formula & case & method & remark & stable charge state q at E_F = E_V (amorphous InGaZnO4) [e] & equilibrium charge state at E_F = E_C in a-InGaZnO4 [e] \\
\hline
interstitial Cl near the interface of amorphous SiO2 on amorphous InGaZnO4 & 0.1 Å into the amorphous InGaZnO4 from interface 2, bonded to 1 O at charge +1, bonded to 1 In + 1 Si at charge -1 & HSE06 & one site in one model; shallow levels aren't counted & 1 & -1 \\
O vacancy next to 2 substitutional N on 2 neighboring O sites, near the interface of amorphous Al2O3 on amorphous InGaZnO4 & d_int = 0.2 Å (in a-InGaZnO4, from interface #1) & r2SCAN & one site in one model; shallow levels aren't counted; involves a charge at which two N have bonded as N2 or its anion; the defect moves or rebonds away from this site; includes a wider rearrangement of the stack; its depth differs with its charge & 6 & 3 \\